Relaxed structures from a DFT study of interstitial Rh in Si (Fd-3m)

They can include metastable forms, forms that only their symmetry keeps from distorting, and reference structures, such as a clean host or a free molecule. Many lattices were held, and may come from another functional. Learned potentials proposed many of the starting structures, and made any amorphous part.

A supercell with the defect (1 Rh and 216 Si atoms, charge +1), relaxed in HSE06:
217
Lattice="16.3327 0 0 0 0 16.3327 0 -16.3327 0" pbc="T T T"
Si 11.478 -15.469 0.644
Si 14.458 -2.161 0.572
Si 6.126 -15.655 0.678
Si 0.701 -15.649 0.677
Si 3.406 -12.93 0.678
Si 8.849 -12.933 0.678
Si 14.301 -12.908 0.676
Si 0.684 -10.202 0.679
Si 6.12 -10.209 0.679
Si 11.569 -10.204 0.681
Si 3.398 -7.482 0.679
Si 8.835 -7.499 0.686
Si 14.289 -7.486 0.679
Si 0.671 -4.75 0.679
Si 6.116 -4.77 0.687
Si 11.551 -4.813 0.704
Si 8.812 -2.05 0.699
Si 3.408 -2.042 0.681
Si 4.765 -14.291 2.039
Si 15.655 -14.289 2.021
Si 2.041 -11.569 2.037
Si 7.481 -11.569 2.045
Si 12.931 -11.562 2.042
Si 10.206 -8.851 2.046
Si 4.759 -8.846 2.044
Si 15.653 -8.845 2.04
Si 2.034 -6.121 2.044
Si 7.482 -6.128 2.044
Si 4.759 -3.406 2.046
Si 10.208 -3.4 2.041
Si 2.05 -0.681 2.042
Si 10.163 -14.25 2.143
Si 12.924 -6.151 2.059
Si 15.663 -3.409 2.119
Si 7.459 -0.687 2.057
Si 12.834 -0.645 2.119
Si 3.407 -15.652 3.403
Si 8.821 -15.677 3.432
Si 14.299 -15.657 3.378
Si 0.68 -12.933 3.394
Si 6.123 -12.932 3.402
Si 11.583 -12.906 3.435
Si 3.4 -10.21 3.4
Si 8.846 -10.212 3.404
Si 14.292 -10.205 3.402
Si 0.676 -7.485 3.402
Si 6.123 -7.488 3.403
Si 11.564 -7.501 3.419
Si 3.398 -4.766 3.404
Si 8.846 -4.766 3.4
Si 14.268 -4.779 3.423
Si 11.541 -2.057 3.448
Si 0.703 -2.027 3.429
Si 6.111 -2.049 3.417
Si 2.041 -14.289 4.759
Si 7.472 -14.288 4.78
Si 12.932 -14.297 4.768
Si 4.761 -11.568 4.763
Si 10.205 -11.553 4.787
Si 15.654 -11.569 4.757
Si 12.931 -8.853 4.773
Si 2.04 -8.847 4.762
Si 7.483 -8.85 4.764
Si 4.76 -6.128 4.763
Si 10.203 -6.127 4.766
Si 15.651 -6.13 4.773
Si 2.052 -3.404 4.779
Si 7.483 -3.41 4.766
Si 12.926 -3.411 4.793
Si 4.759 -0.68 4.771
Si 10.188 -0.684 4.803
Si 15.649 -0.68 4.772
Si 6.116 -15.653 6.133
Si 11.57 -15.653 6.131
Si 0.68 -15.645 6.122
Si 3.401 -12.929 6.122
Si 8.846 -12.93 6.13
Si 14.299 -12.932 6.12
Si 0.681 -10.208 6.121
Si 6.123 -10.209 6.123
Si 11.571 -10.199 6.141
Si 3.402 -7.489 6.123
Si 8.843 -7.489 6.125
Si 14.29 -7.49 6.13
Si 0.679 -4.764 6.127
Si 6.122 -4.77 6.125
Si 11.559 -4.772 6.135
Si 8.831 -2.054 6.142
Si 3.409 -2.041 6.134
Si 14.291 -2.04 6.131
Si 4.758 -14.287 7.489
Si 10.208 -14.288 7.49
Si 15.66 -14.282 7.486
Si 2.043 -11.566 7.484
Si 7.483 -11.566 7.488
Si 12.931 -11.572 7.482
Si 15.654 -8.85 7.486
Si 4.763 -8.847 7.487
Si 10.205 -8.837 7.495
Si 2.042 -6.127 7.485
Si 7.482 -6.13 7.486
Si 12.929 -6.127 7.488
Si 4.77 -3.405 7.489
Si 10.202 -3.409 7.495
Si 15.655 -3.402 7.49
Si 2.043 -0.677 7.479
Si 7.478 -0.68 7.491
Si 12.932 -0.679 7.49
Si 8.844 -15.653 8.843
Si 3.396 -15.649 8.844
Si 14.298 -15.646 8.838
Si 0.687 -12.922 8.848
Si 6.123 -12.928 8.846
Si 11.572 -12.925 8.844
Si 3.404 -10.207 8.845
Si 8.845 -10.206 8.847
Si 14.294 -10.213 8.843
Si 0.683 -7.488 8.844
Si 6.124 -7.489 8.848
Si 3.407 -4.768 8.843
Si 8.841 -4.771 8.849
Si 14.29 -4.766 8.842
Si 0.692 -2.04 8.837
Si 6.127 -2.043 8.849
Si 11.568 -2.042 8.843
Si 11.568 -7.476 8.853
Si 2.045 -14.284 10.209
Si 7.486 -14.289 10.205
Si 12.941 -14.282 10.197
Si 4.765 -11.566 10.209
Si 10.21 -11.564 10.204
Si 15.656 -11.566 10.21
Si 2.043 -8.846 10.209
Si 7.486 -8.846 10.211
Si 12.929 -8.846 10.195
Si 4.765 -6.126 10.209
Si 10.202 -6.118 10.217
Si 15.653 -6.124 10.203
Si 2.05 -3.401 10.199
Si 7.484 -3.409 10.208
Si 12.929 -3.402 10.202
Si 4.765 -0.678 10.194
Si 10.207 -0.682 10.201
Si 15.673 -0.669 10.187
Si 11.571 -15.641 11.54
Si 14.319 -2.04 11.526
Si 0.684 -15.644 11.566
Si 6.117 -15.649 11.556
Si 3.407 -12.925 11.57
Si 8.849 -12.927 11.561
Si 14.297 -12.928 11.568
Si 0.683 -10.204 11.571
Si 6.126 -10.208 11.57
Si 11.569 -10.196 11.557
Si 3.405 -7.487 11.569
Si 8.846 -7.487 11.574
Si 14.294 -7.492 11.555
Si 0.692 -4.767 11.555
Si 6.124 -4.766 11.572
Si 11.569 -4.753 11.573
Si 3.418 -2.043 11.552
Si 8.841 -2.037 11.56
Si 4.771 -14.286 12.929
Si 10.225 -14.281 12.915
Si 15.647 -14.295 12.937
Si 2.042 -11.568 12.93
Si 7.492 -11.57 12.93
Si 12.938 -11.546 12.907
Si 4.765 -8.848 12.932
Si 10.209 -8.847 12.931
Si 15.654 -8.838 12.93
Si 2.044 -6.122 12.93
Si 7.482 -6.127 12.933
Si 12.924 -6.134 12.913
Si 4.763 -3.402 12.929
Si 10.176 -3.406 12.946
Si 15.673 -3.384 12.906
Si 2.071 -0.67 12.9
Si 7.471 -0.684 12.911
Si 12.958 -0.672 12.87
Si 8.857 -15.662 14.24
Si 14.317 -4.774 14.229
Si 11.63 -2.07 14.196
Si 0.732 -2.039 14.248
Si 14.278 -15.668 14.302
Si 3.412 -15.649 14.285
Si 0.68 -12.93 14.289
Si 6.138 -12.935 14.291
Si 11.573 -12.893 14.259
Si 3.405 -10.21 14.29
Si 8.847 -10.208 14.292
Si 14.294 -10.201 14.286
Si 0.683 -7.48 14.291
Si 6.123 -7.488 14.294
Si 11.569 -7.487 14.291
Si 3.405 -4.765 14.291
Si 8.833 -4.775 14.313
Si 6.122 -2.041 14.289
Si 2.05 -14.287 15.644
Si 12.935 -14.226 15.624
Si 15.661 -11.556 15.645
Si 4.764 -0.68 15.649
Si 15.722 -0.682 15.609
Si 7.504 -14.309 15.651
Si 4.769 -11.574 15.652
Si 10.212 -11.566 15.653
Si 7.48 -8.853 15.652
Si 2.044 -8.844 15.653
Si 12.931 -8.847 15.65
Si 4.762 -6.127 15.653
Si 10.195 -6.147 15.659
Si 15.646 -6.114 15.654
Si 12.949 -3.522 15.679
Si 2.046 -3.399 15.652
Si 7.467 -3.408 15.658
Si 10.126 -0.62 15.727
Rh 12.447 -1.178 16.229
